Within PBEsol, vacancy-assisted diffusion of substitutional Si on Ta sites in body-centered cubic Ta (path: the lowest for long-range travel) (remark: a rival form or path lies close; this method missed its lab check) is found to have a ΔVm (> 0 if the migration barrier rises under compression) of 0.5 Å^3, a lowest slope of migration energy vs. tensile biaxial strain in the (110) plane among hop orientations of -51 meV/%, a dE_m/dε for in-plane biaxial strain, (110) plane (ε > 0 in tension, max. over orientations) of 47 meV/%, a minimum strain derivative of the migration barrier over orientations, uniaxial stress along [100] (tensile strain positive) of -5 meV/% and a maximum strain derivative of the migration barrier over orientations, uniaxial stress along [100] (tensile strain positive) of 4 meV/%.